Computed values

Sr2HfIrO6 (C2/m) / r2SCAN / ρ 8.24 g/cm³
LiBiO2 (P4/nmm) / r²SCAN+rVV10 / ρ 7.50 g/cm³
NpP (Fm-3m) / r2SCAN / ρ 9.32 g/cm³
Y₂Pt₃GaGe₄ (P4̄m2) / r2SCAN / ρ 10.1 g/cm³
Cs₂RuCl₆ (Fm3̄m) / r²SCAN+rVV10 / ρ 3.72 g/cm³
HgSn₂Bi₂ (P4/mbm) / r²SCAN+rVV10 / ρ 9.52 g/cm³
PrZr₃F₁₅ (R3m) / r2SCAN / ρ 4.26 g/cm³
LaAu₃Ge (Cm) / r2SCAN / ρ 12.3 g/cm³
ZnSnF₄ (C2/c) / r2SCAN / ρ 4.20 g/cm³
Ce4RuAt5 (C2/m) / r²SCAN+rVV10 / ρ 7.31 g/cm³
Mn2AlO6 (P-31m) / r²SCAN+U / ρ 4.75 g/cm³
NbSe₅ (Cmcm) / r²SCAN+rVV10 / ρ 5.42 g/cm³
YSi₂ (P6/mmm) / r2SCAN (remark: elastically unstable) / ρ 4.20 g/cm³ [experiment: density 4.265 g/cm³ (hexagonal, X-ray)]
Y₅Si₃N₉ (Cmce) / r2SCAN / ρ 5.06 g/cm³
CrPaGe₂O₈ (I4̄m2) / r²SCAN+U / ρ 6.34 g/cm³
La8CoRh3 (R-3m) / r2SCAN / ρ 6.48 g/cm³
SrPt₂Sb₂ (P2₁/m) / r2SCAN / ρ 10.2 g/cm³
ordered CaGa₂.₅Al₁.₅ (P4̄m2) / r2SCAN / ρ 4.17 g/cm³
TiRhAl (P6₃/mmc) / r2SCAN / ρ 6.70 g/cm³
YZr₄Ir₅ (P4/mmm) / r2SCAN (remark: elastically unstable) / ρ 12.8 g/cm³
BaCa₁₄Mg (Amm2) / r2SCAN / ρ 1.75 g/cm³
Y2Au4Zn3In (P-4m2) / r2SCAN (remark: elastically unstable) / ρ 10.6 g/cm³
Mn₃FeNb₈O₂₄ (P2) / r²SCAN+U / ρ 5.30 g/cm³
NiRh3Pt12 (P4/mmm) / r2SCAN / ρ 19 g/cm³